First-principles data

A H–Mg defect pair (H_i–Mg_Hf) in o-hafnium dioxide (Pca2_1) was studied in HSE06 (remark: the host may rearrange around Mg_Hf–H_i(+2); a lower state of Mg_Hf–H_i(+2) may be missing; shallow levels aren't counted), where its upper limit of the stable charge-state range equals 2 e.
A vacancy–Ti defect pair (V_Si–Ti_Si) in 4H-silicon carbide (P6_3mc) was studied in HSE06 (remark: Ti_Si–v_Si(+1) can rearrange into a lower defect; Ti_Si–v_Si can rearrange into a lower defect; shallow levels aren't counted), where its upper limit of the stable charge-state range equals 1 e.
A Mn–In defect pair (Mn_Ga–In_Ga) in α-gallium(III) nitride was studied in HSE06 (remark: shallow levels aren't counted), where its upper limit of the stable charge-state range equals 2 e and its min. stable charge state equals -1 e.
Within HSE06, a vacancy–F defect pair (V_Al–F_O) in sapphire (aluminium oxide) (remark: F_O–v_Al(+3) can rearrange into a lower defect; the host may rearrange around F_O–v_Al(+3); shallow levels aren't counted) is found to have an upper limit of the stable charge-state range of 3 e.